Sn4AgAu2Co [P2/m, no. 10], [010] axis strained uniaxially by -0.5% by MACE-MPA-0 (machine-learned potential) => volume per atom 22 Å3/atom